Simulation summary

| Crystal | Symmetry | Case | Functional | Remark | Result | experiment |
|---|---|---|---|---|---|---|
| tetragonal WSi2 | I4/mmm | (001) surface, 3.9 Å film | AM05 | - | work function Φ 4.41 eV | WSi2 (I4/mmm): work function 4.7 eV (300 K) |
| CdGeI6 | P312 | 2D sheet, 3 layers | PBE+D3(BJ) | - | conduction band minimum below the vacuum level 5.95 eV | - |
| indium (In) | - | (0001)-cut slab, about 14 Å thick, with Bi for the outermost In | GGA-PBEsol | - | density of states N(E) averaged over approximately EF ± 0.2 eV 0.611 states/eV per atom | - |
| PtZrS2Se2 | Pm | - | r2SCAN+D3(BJ) | - | V/N 22.0 Å³/atom | - |
| α-gallium oxide | R-3c | (0001) surface plane, 13.4 Å film | HSE06@PBE | - | calculated energy gap 4.53 eV | bulk Ga2O3 (α, corundum, R-3c): band gap 5.1 eV |
| SiGe5N8 | Pm | neutral Ge vacancy (site 1 of 5), 28-atom cell | GGA-PBE | - | net spin magnetic moment per cell 4 μB; largest atomic spin magnetic moment 0.329 μB | - |
| α-PbMgNa2 | - | (10-10) surface plane, 17.8 Å film | TPSS | doubtful: it includes the strain energy of another functional's geometry | surface energy σ 0.63 J/m^2 | - |
| Sb6SeTe8 | Cm | neutral Se-on-Sb antisite (Se(Sb)) (site 2 of 4), 30-atom cell, from the pure elements | PET-MAD-S 1.6 (machine-learned potential) | doubtful: it includes the strain energy of another functional's geometry | energy of formation 1.08 eV | - |
| half-Heusler yttrium platinum bismuthide | - | Ni at the Pt position (Ni(Pt)), 1 in 8 | GGA-PBE | doubtful: it includes the strain energy of another functional's geometry | substitution energy 1.13 eV | - |
| Au2PtIr | P-6m2 | (11-20) surface plane, 4.1 Å film | GGA-PBE | doubtful | density of states N(E) averaged over approximately EF ± 0.2 eV 1.247 states/eV per atom | - |
| GaInAs2 | P3m1 | (11-20) surface plane, 8.4 Å film | GGA-PBEsol | - | conduction band minimum below the vacuum level 4.05 eV | - |
| Al6N5P | P3m1 | neutral Li in an interstitial position (Li(i)), 36-atom cell, from the pure elements | r2SCAN+rVV10 | doubtful: it includes the strain energy of another functional's geometry | energy of formation 1.61 eV | - |
| tantalum (Ta) | Im-3m | (111) surface plane, 7.6 Å film | PET-OMat-S (machine-learned potential) | - | surface energy σ 2.54 J/m^2 | Ta (bcc, Im-3m): mean surface energy 2.9 J/m² (best value, extrapolated to 0 K) |
| FeCo | Cmmm | - | GGA-PBEsol | - | magnetic moment 2.13 μ_B/atom | FeCo (CuZn type, Pm-3m): saturation moment per atom 2.35 μB (0 K, ordered state) |
| Al6VZr | P4/mmm | neutral missing Zr atom (Va(Zr)), 32-atom cell | GGA-PBE | - | density of states N(E) averaged over approximately EF ± 0.4 eV 0.534 states/eV per atom; spin polarization ratio near the Fermi energy 31.12 %; net spin magnetic moment per cell 6.005 μB; largest atomic spin magnetic moment 1.690 μB | - |
| TiHfSi4 | Amm2 | (010) surface plane, 5.4 Å film | LDA | doubtful: it includes the strain energy of another functional's geometry | surface energy σ 2.45 J/m^2 | - |
| TiHfWNbO8 | Pm | - | r2SCAN+rVV10 | doubtful: it includes the strain energy of another functional's geometry | energy relative to the composition-weighted average of NbWTi2O8 and NbWHf2O8 in their Pm forms 7.557 meV atom⁻¹ | - |
| Bi3SbTe6 | Pm | 2D sheet, 2 layers | SevenNet-0+D3(BJ) (machine-learned potential) | - | cleavage energy Ecl 0.43 J/m^2 | - |
| InGaAl2N4 | P3m1 | (11-20) surface, 8.1 Å film | GGA-PBE | - | calculated minimum direct band gap 1.222 eV | - |
| SnGe2 | P-3m1 | (10-11) surface plane, 3.5 Å film, hydrogen-capped | GGA-PBE | doubtful | density of states N(E) averaged over approximately EF ± 0.2 eV 0.027 states/eV per atom | - |
| Mg4ZnCd3Te8 | R3m | - | GGA-PBEsol | - | V/N 32.9 Å³/atom | - |
| vanadium tetrafluoride (VF4) | - | Sb at the vanadium position (Sb(V)) in a sheet, 1 in 4 | r²SCAN | - | net spin magnetic moment per cell 4 μB; largest atomic spin magnetic moment 1.302 μB | - |
| wurtzite silver bromide | P63mc | (11-20) surface plane, 8.7 Å film | GGA-PBE | - | VBM depth below vacuum 6.04 eV | AgBr (Fm-3m): ionisation energy 6 eV (photoemission threshold) |
| NbTaCN | Pmm2 | neutral missing C atom (V(C)) (next to 2 Nb and 4 Ta), 32-atom cell | r²SCAN | - | density of states N(E) averaged over approximately EF ± 0.4 eV 0.444 states/eV per atom | - |
| Sn4GeC3 | P-43m | - | r²SCAN | - | K0 103 GPa | - |
| W2S3Se | P-3m1 | - | LDA | - | calculated maximum gap around the Fermi energy 0.689 eV; calculated highest occupied to lowest unoccupied eigenvalue gap 0.689 eV | - |
| Al2Ga3PAs4 | Cm | - | GGA-PBE | - | enthalpy of formation -0.42 eV/atom | - |
| Nb5TiC3N3 | Cm | - | GGA-PBEsol | - | density of states N(E) averaged over approximately EF ± 0.4 eV 0.389 states/eV per atom | - |
| Al2CoIr | - | (110)-cut slab, about 8 Å thick, with Ti for the outermost Al | GGA-PBE | - | work function Φ 4.67 eV | - |
| Sn3GeF8 | C2 | - | GGA-PBEsol | - | V/N 16.9 Å³/atom | - |
| YMn6Sn2Ge4 | P-6m2 | - | GGA-PBE | - | magnetic moment 0.93 μ_B/atom | - |
| delafossite CuLaO2 | R-3m | P at the O position (P(O)), 1 in 16 | HSE | - | net spin magnetic moment per cell 1 μB; largest atomic spin magnetic moment 0.206 μB | - |